DFT results

1. calcium nickel oxide CaNi4O6 [Cmcm]: r²SCAN width of the hyperbolic energy window 0.00 eV, C*ab 6, L* value 60, a* (redness/greenness) -1, b* value -6, α_sol (flat surface) 70 %
2. Zr-Rh compound Zr3Rh5 [Cmcm], (110) surface plane: r²SCAN specific surface energy 2.00 J/m²
3. MgCd4S5 [I-4], (210) surface: r²SCAN+rVV10 ionisation energy 6.34 eV
4. Zr4SiC3 [P63/mmc]: phonons alone in PBEsol, at 300 K electron mean free path at 300 K 8.3 nm